DFT results

zinc blende ZnSe, Pb dopant on a Zn site by r²SCAN with HSE06 band edges (remark: such peaks were too low in GaN) → emission peak if radiative (electron capture at charge +1) 1.18 eV